DLPNO-CCSD(T)/CBS//B3LYP-D4 plus ωB97M-V/SMD solvation run on Si–O bond cleavage in Si(OH)F2-OSiH3 (a cluster model of SiO2) by F⁻ in aqueous solution, 4 additional explicit water molecules, 1 M etchant, associative mechanism (remark: this method missed its lab check) finished: Gibbs free energy of activation ΔG‡ at 25 °C for the greatest climb from the reactants or any previously reached minimum = 76.1 kJ mol⁻¹, decadic logarithm of the Eyring–Polanyi rate per bond in s⁻¹ at 25 °C with etchant at 1 mol dm⁻³ = -0.5
transition-state theory on rev-vdW-DF2//r²SCAN+rVV10 run on (100)-oriented germanium (2×1 surface, 1 OH + 1 H on each dimer, all OH on one side of the dimer row), etch step (*Ge)2(*GeH)Ge(OH) + HF(g) + HF(g) → (*Ge)2GeF(OH) + *GeH2 + HF(g) (HF breaking the Ge-Ge dimer bond, with a second HF as the proton's relay), at the Ge coordinated before reaction to one O (1.80 Å) and three Ge (2.44, 2.45, 2.51 Å), the 2.51 Å bond breaking, 1.28 nm² cell (remark: r2SCAN+rVV10 missed its lab check on barriers; the relay never takes the proton) finished: log10(k/s⁻¹) for barrier crossing from the adsorbed state at 25 °C = -12.6, log10(k/s⁻¹) for barrier crossing from the adsorbed state at 250 °C = -1.2, log10(k/s⁻¹) for barrier crossing from the adsorbed state at 600 °C = 4.9
HISS run on chlorine substituting for oxygen in amorphous indium zinc oxide with In:Zn = 1:2, at the oxygen site bound to zinc at 1.95 and 2.03 Å and to indium at 2.12 and 2.51 Å prior to defect formation (remark: a learned potential made the glass; not checked against measurements; one site in one model) finished: Fermi level, counted upwards from the conduction band minimum, at which the ion takes two electrons and parts into a neutral O vacancy and a distant ion (charge +1) = 0.52 eV
r2SCAN run on nitrogen vacancy (V_N) in the vicinity of the Si2N2O/Si(001) interface, site in the amorphous Si2N2O film, 2.4 Å off interface 1, CN = 3 (Si) (remark: one site in one model; a metastable level in HSE06; the same calculation in HSE06 missed its lab check) finished: 0/-1 trap level above the silicon valence band edge = 0.58 eV
rev-vdW-DF2 run on (10-10) face of beta-Si3N4 carrying 4.5 NH2 sites and 4.5 NH sites per nm², band of the symmetric N-H stretch of hydrogen-bonded NH2 bonded to Si (4 modes per cell) at the reacting site before the step N-H* + Hf(NMe2)4 → N-Hf(NMe2)3* + HNMe2, slab model with a cell area of 1.3 nm² finished: d_avg of the bonds involved in the stretching mode = 1.027 Å
PBE0-D3(BJ) on r²SCAN+rVV10 geometries run on SiBCN (amorphous, 8 at% H, model formula Si28B24N54C8H10), reaction B-N + HBr → B-Br + H-N of one molecule with one B-N bond, one bond selected for low product energy, r = 1.47 Å, CN(attacked B) = 3 N, CN(leaving N) = 3 B, angles to the bond at the leaving atom 96° and 118° (remark: not checked against measurements; the glass is a bond-switching model; this glass's gap and easiest reactions may be those of defects) finished: energy of the pre-reaction complex relative to the gas-phase molecule and the bare glass = -0.44 eV
DD-r²SCAN run on wurtzite GaN (space group P63mc), Li on Ga's site next to Mn on Ga's site, in its lowest form at each charge (remark: not checked against measurements) finished: Ω_rel at q = 0 = -0.9 Å³, strain derivative of the formation energy in charge state 0 under tensile biaxial strain in the (001) plane = 1 meV/%, minimum ∂E_form/∂ε over orientations, uniaxial tension along [100] with lateral relaxation, charge state 0 = -2 meV/%, maximum ∂E_form/∂ε over orientations, uniaxial tension along [100] with lateral relaxation, charge state 0 = 5 meV/%
r²SCAN on r²SCAN+rVV10 geometries run on hydroxylated wurtzite ZnO(0001) (5.6 bridging OH/nm²), surface O atom (bonded to H and Zn, and to Zn of the adsorbate; 0.7 Å above the adsorbate-free surface's top heavy atom) beside the adsorbed product of the step O-ZnEt* + OH → O-Zn(OH)* + Et (earlier: ZnEt2 binds at O-H and loses Et as C2H6), 0.92 nm⁻² coverage (remark: the slab has an unscreened polarization field; the product may have lower forms) finished: O Bader charge (ground state) = -1.27 e, Bader atomic charge q(O) in the core-hole final state, hole charge counted = -0.79 e
r²SCAN with HSE06 band edges run on ferroelectric TaLiO3, Co atom occupying a Li lattice site, optimal growth conditions for doping, Co at 0 eV and Li at -2.55 eV on a chemical-potential scale where the pure elements are 0 (remark: not converged with the cell's size; a lower state may be missing; not checked against measurements) finished: ΔE_f(q = +6) with the Fermi energy at the VBM = -7.84 eV
rev-vdW-DF2 run on pristine (110) face of NiAl, ordered monolayer of the amine C18H39N (R-NH2 → RNH2*, R = octadecyl) (remark: not checked against measurements; a small difference, which magnifies errors) finished: reaction energy per additional molecule as coverage goes from 3.46 to 4.33 nm⁻² (negative if favourable) = -2.3 eV
r²SCAN on HSE06 geometries run on alpha-Al2O3 (space group R-3c), Ag on Al's site, charge +1, spin 1/2, about C1 symmetry, nucleus: O with 3 Al at 1.85 to 1.99 Å and 1 Ag at 2.12 Å, 2.12 Å from the atom with the most spin (remark: the sign means little, as η is near 1) finished: e²qQ/h for ¹⁷O = -2.87 MHz
HSE06 run on Si, O interstitial neighboring a S substitutional, spin state with total moment 1 μB for defect charge +1 and 0 μB for defect charge 0, metastable form of the defect at charge 0 (remark: such energies were too low in their lab check) finished: photon energy of vertical emission on electron capture at charge +1, if radiative = 0.09 eV, vertical photoionization energy for electron emission from charge state 0 = 0.16 eV, vertical emission energy for radiative capture of a hole by the defect in charge state 0 = 0.98 eV, vertical photoionization energy for hole emission from charge state +1 = 1.05 eV
HSE06-D3(BJ)//r²SCAN+rVV10 run on bare GaAs(110), etch step (*As)2(*AsH)GaBr → the surface without it + GaBr(g) (GaBr leaving; once the site has reacted with 1 HBr), 1.35 nm² cell (remark: not checked against measurements; a spin crossing wasn't calculated; a structure isn't fully relaxed; it's only for a move to another site; its electronic state is in doubt; the saddle may be that of another motion) finished: activation barrier = 2.85 eV, ΔE‡_rev (adsorbed products → TS) = 1.01 eV
RPBE//r²SCAN+rVV10 run on α-cristobalite SiO2(101) at a single-silanol coverage of 4.9 groups/nm², etch step (*NH)SiF3 + HCl(g) → *NH2 + SiClF3(g) (HCl breaking the last Si-N back bond), lateral cell size: 1.63 nm² (remark: not checked against measurements; the reference surface relaxed to a lower form) finished: adsorption energy ΔE_ads of the unreacted species (more negative = more strongly bound) = 0.00 eV, ΔE (separated reactants → separated products) = -0.30 eV, adsorbed product complex energy with respect to the isolated reactants = -0.18 eV, E_des of the gaseous product = -0.12 eV
HSE06 run on monoclinic ZrO2 (space group P21/c), Ti on Zr's site next to interstitial F, in its lowest form at each charge (remark: not checked against measurements) finished: relaxation volume for q = -2, E_F at the VBM = -0.7 Å³, relaxation volume for q = -2, E_F at the CBM = 0.5 Å³
r²SCAN with HSE06 band edges run on B-Nb2O5, Pt interstitial (remark: a lower state may be missing; a further charge may be stable) finished: lowest charge state that is stable = 2 e